Ti7NbN8 (titanium niobium nitride) (Fm-3m) by r2SCAN meta-GGA => pressure shift rate of the highest-frequency vibrational mode 3.5 cm-1/GPa, mode Grüneisen parameter γ(ω_max) 1.67, min. Grüneisen γ (modes ≥ 50 cm-1) 1.18, incompressibility 299 GPa
C15 EuPt2 by r2SCAN meta-GGA => pressure shift rate of the highest-frequency vibrational mode 3.7 cm-1/GPa, mode Grüneisen parameter γ(ω_max) 2.61, min. Grüneisen γ (modes ≥ 50 cm-1) 0.8, incompressibility 146 GPa
intermetallic Mn2CoSn (Imm2) by r2SCAN meta-GGA => pressure shift rate of the highest-frequency vibrational mode 4.1 cm-1/GPa, mode Grüneisen parameter γ(ω_max) 1.65, min. Grüneisen γ (modes ≥ 50 cm-1) 1.4, incompressibility 101 GPa
tetragonal PtS by r2SCAN meta-GGA => pressure shift rate of the highest-frequency vibrational mode 4.5 cm-1/GPa, mode Grüneisen parameter γ(ω_max) 1.29, min. Grüneisen γ (modes ≥ 50 cm-1) 0.7, incompressibility 136 GPa
MgCdZn2Te4 (magnesium cadmium zinc telluride) (I-42m) by r2SCAN+rVV10 => pressure shift rate of the highest-frequency vibrational mode 10.3 cm-1/GPa, mode Grüneisen parameter γ(ω_max) 1.71, min. Grüneisen γ (modes ≥ 50 cm-1) -0.8, incompressibility 46 GPa
intermetallic Pt3Cd (Cmmm) by r2SCAN meta-GGA => pressure shift rate of the highest-frequency vibrational mode 2.3 cm-1/GPa, mode Grüneisen parameter γ(ω_max) 2.49, min. Grüneisen γ (modes ≥ 50 cm-1) 2.0, incompressibility 213 GPa
In2SnTe (I-42d) by r2SCAN+rVV10 => pressure shift rate of the highest-frequency vibrational mode 6.2 cm-1/GPa, mode Grüneisen parameter γ(ω_max) 1.20, min. Grüneisen γ (modes ≥ 50 cm-1) -0.7, incompressibility 39 GPa
Ca3Ta2O8 (calcium tantalum oxide) (I41/a) by r2SCAN meta-GGA => pressure shift rate of the highest-frequency vibrational mode 5.3 cm-1/GPa, mode Grüneisen parameter γ(ω_max) 0.81, min. Grüneisen γ (modes ≥ 50 cm-1) -0.9, incompressibility 130 GPa